When a surface Cu atom (bonded to 9 Cu, and to Cl of the adsorbate; 0.1 Å above the adsorbate-free surface's top heavy atom; one of 4 alike) beside reacted MoOCl4 (split into Cl3MoO (on Cu) and Cl (on Cu)) on bare Cu(111) (coverage 1.14 per nm²) is calculated with PBEsol ΔSCF on r²SCAN+rVV10 geometries (remark: its lab check passed, but had no case like this; other products may be lower), the Cu 2p3/2 binding energy (referenced to the Fermi level, calibrated to one measured line) is 932.53 eV and the Cu 2p3/2 core-level shift with respect to the substrate line is -0.28 eV.